Calculated properties

Compound & Symmetry & System & Theory & Result \\
\hline
LaSnO2Br & I4mm & - & GGA-PBEsol & reciprocal of the direction-averaged inverse hole effective mass 1.198 m_0; Voigt–Reuss–Hill shear modulus 30.66 GPa; Young's modulus (Voigt–Reuss–Hill average) 72.99 GPa; elastic constant C11 114.9 GPa; elastic constant C12 54.20 GPa \\
AuNi2InSn4 & P-3m1, #164 & (11-20) biaxial strain, ε = -0.5% & HSE12 & density of states within about 0.2 eV of the Fermi energy 0.327 states/eV per atom; strain energy per atom 0.572 meV atom⁻¹; mean in-plane stress σ∥ (positive = tensile) -0.869 GPa \\
Na3ScCl6 & R3, #146 & - & HSE & theoretical band gap 5.78 eV \\
chalcopyrite cadmium silicon arsenide & - & under an applied pressure of 2 GPa & SCAN+rVV10 & volume 23.0 Å³ per atom \\